Calculated properties

Task: estimate the GGA-PBEsol result for the (112̄0) face of CrZrCN [P3m1] (d_slab = 7.6 Å).
Answer: γ_surf 1.49 J m-2

Q: What does PBEsol+D3(BJ) give for the (101̄0) face of wurtzite AlN [P6₃mc] (d_slab = 13.5 Å) (remark: doubtful: it includes the strain energy of another functional's geometry)?
A: The γ_surf is 2.73 J m-2.

Task: estimate the MACE-MPA-0 (machine-learned potential) result for the (001) face of Al₂Co [P2/m] (d_slab = 6.3 Å).
Answer: γ_surf 1.65 J m-2

Q: What does SevenNet-0 (machine-learned potential) give for the (001) face of Hf₃C₂N [Immm] (d_slab = 19.4 Å)?
A: The γ_surf is 3.21 J m-2.

Q: What does PW91 give for the (112̄0) face of AlBN₂ [R3m] (d_slab = 5.7 Å) (remark: doubtful: it includes the strain energy of another functional's geometry)?
A: The γ_surf is 1.08 J m-2.

Q: What does GGA-PBEsol give for the (100) surface of TaWMo [Fmm2] (6.4 Å film)?
A: The γ_surf is 3.88 J m-2.

Task: estimate the GGA-PBEsol result for the (100) face of NiTiGe₂ [Pmn2₁] (d_slab = 7.7 Å).
Answer: γ_surf 1.30 J m-2

Task: estimate the MEAM (force field) result for the (101̄0) face of PdFe [R3̄m] (d_slab = 6.2 Å).
Answer: γ_surf 1.97 J m-2

Q: What does EAM (force field) give for the (111) face of body-centered cubic Nb (d_slab = 17.9 Å)?
A: The γ_surf is 2.47 J m-2.
When Nb (Im-3m) is measured, the mean surface energy is 2.1 J/m² (high temperature, printed temperature unit doubtful).

Q: What does MEAM (force field) give for the (001) surface of Fe2Mn [I4/mmm] (5.3 Å film)?
A: The γ_surf is 2.31 J m-2.

Q: What does PET-OMat-S (machine-learned potential) give for the (001) face of Ta₂HfSi₆ [C222] (d_slab = 6.6 Å)?
A: The γ_surf is 1.92 J m-2.

Q: What does r2SCAN+D3(BJ) give for the (100) face of α-CdSO₄ (d_slab = 9.8 Å)?
A: The γ_surf is 0.62 J m-2.

Q: What does GGA-PBE give for the (010) face of VNbAs₄ [Cm] (d_slab = 6.7 Å)?
A: The γ_surf is 1.45 J m-2.

Q: What does GGA-PBE give for the (110) face of chalcopyrite GaAgSe₂ [I4̄2d] (d_slab = 6.4 Å)?
A: The γ_surf is 0.26 J m-2.

Task: estimate the GGA-PBE result for the (0001) face of hexagonal NbSi₂ (d_slab = 10.9 Å) (remark: doubtful: it includes the strain energy of another functional's geometry).
Answer: γ_surf 2.25 J m-2

Task: estimate the PET-OMat-S (machine-learned potential) result for the (11-20) surface of In3Al2AsSb4 [R3m] (6.7 Å film).
Answer: γ_surf 0.39 J m-2